Computed values

Compound  Symmetry  Case  lab value  Method  Remark  Result
tetragonal TiWRuCu  P4mm, #99  -  -  DFT (PBE)  -  lowest optical-branch frequency at the BZ center (negative for an imaginary mode) 161.0 1/cm
RbO3Cl  R3m  +1.6% uniaxial strain along [1-100]  unstrained RbO3Cl (R3m): refractive index 1.484 (at 589 nm, along c)  DFT (PBE)  -  lowest optical-branch frequency at the BZ center (negative for an imaginary mode) 67.91 1/cm; ε∞ (isotropic average) 2.303; n∞ (orientational average) 1.518
L12 ScAl3  Pm-3m  -  -  DFT (PBE)  -  lowest optical-branch frequency at the BZ center (negative for an imaginary mode) 231.3 1/cm
molybdenum ditelluride (MoTe2)  -  2D sheet, uniaxial strain εyy = -1.6%, y in-plane and ⊥ shortest lattice vector  -  DFT (PBEsol)  -  lowest optical-branch frequency at the BZ center (negative for an imaginary mode) 117.8 1/cm
monoclinic HfSn3O8  C2/m, #12  -  -  DFT (PBE)  -  lowest optical-branch frequency at the BZ center (negative for an imaginary mode) 91.60 1/cm
tetragonal MnFeCo  I4mm, #107  -  -  MEAM (force field)  -  lowest optical-branch frequency at the BZ center (negative for an imaginary mode) 141.7 1/cm
monoclinic chromium(II) bromide (CrBr2)  C2/m, #12  -  -  rVV10  not the ground state  lowest optical-branch frequency at the BZ center (negative for an imaginary mode) 65.61 1/cm
C40 chromium disilicide  -  -  -  DFT (LDA)  -  lowest optical-branch frequency at the BZ center (negative for an imaginary mode) 208.8 1/cm
tetragonal TiSi5N8  I-4, #82  -  -  PET-MAD-S 1.6 (machine-learned potential)  -  lowest optical-branch frequency at the BZ center (negative for an imaginary mode) 141.9 1/cm
orthorhombic barium titanate  -  +3% isotropic strain within the (001) plane  unstrained BaTiO3 (P4mm): electronic permittivity 5.8 (square of refractive index); unstrained BaTiO3 (orthorhombic, Amm2): refractive index 2.395 (at 589 nm, least principal value)  DFT (PBEsol)  -  lowest optical-branch frequency at the BZ center (negative for an imaginary mode) -235.8 1/cm; ε∞ (isotropic average) 5.987; n∞ (orientational average) 2.447
TiSnS4  P-3m1  +0.8% biaxial strain in the (0001) plane  -  SevenNet-0+D3(BJ) (machine-learned potential)  -  lowest optical-branch frequency at the BZ center (negative for an imaginary mode) 30.27 1/cm
rhombohedral LaNbC2  R-3m, #166  -  -  PET-OMat-S (machine-learned potential)  -  lowest optical-branch frequency at the BZ center (negative for an imaginary mode) 113.0 1/cm
tetragonal ReMoO6  P4mm, #99  -  -  PET-OMAD-S (machine-learned potential)  -  lowest optical-branch frequency at the BZ center (negative for an imaginary mode) 48.72 1/cm
Pb2SSe  Pmmn  on the lattice of Sn2SSe  -  MACE-MPA-0 (machine-learned potential)  -  lowest optical-branch frequency at the BZ center (negative for an imaginary mode) 33.07 1/cm
rhombohedral Cd2BiTaO6  R-3, #148  -  -  DFT (PBE)  -  lowest optical-branch frequency at the BZ center (negative for an imaginary mode) -50.15 1/cm
monoclinic Ti4TaGa4Al  C2/m, #12  -  -  SevenNet-l3i5 (machine-learned potential)  -  lowest optical-branch frequency at the BZ center (negative for an imaginary mode) 68.00 1/cm